First-principles data

With HSE, we obtain for V_Ga near the interface of SiO2 on the polar faces of Al0.25Ga0.75N (0.8 Å into the Al0.25Ga0.75N from interface 1, the metal face, (0001), of Al0.25Ga0.75N against SiO2, at a site bonded to 3 N + 1 O) (remark: one site in one model; this method missed its lab check) an A_iso(14N) of the atom with the highest spin population, q = +2 of 25.4 MHz.
With HSE06+D3(BJ), we obtain for an O vacancy plus N close to the interface between amorphous Al2O3 and a MoS2 monolayer (1.5 Å into the a-Al2O3 from interface 1) (remark: one site in one model; this method missed its lab check) an A_iso(14N) of the atom with the highest spin population, q = 0 of 29.3 MHz.
With HSE, we obtain for nitrogen on the oxygen site with added hydrogen near the interface of a-HfO2 on a-In2O3 (5.5 Å into the a-In2O3 from interface 1) (remark: one site in one model; the passivant doesn't stay bonded at the defect; this method missed its lab check) an A_iso(14N) of the atom with the highest spin population, q = +5 of 48.5 MHz.
Calculations on Al2O3/Al0.25Ga0.75N(0001) interface with a nearby aluminum vacancy (in Al0.25Ga0.75N, 3.4 Å from interface 1 (Al0.25Ga0.75N (0001), Ga face, against Al2O3), 4 N neighbours) with HSE (remark: one site in one model; this method missed its lab check) yield an A_iso(14N) of the atom with the highest spin population, q = -2 of 38.2 MHz.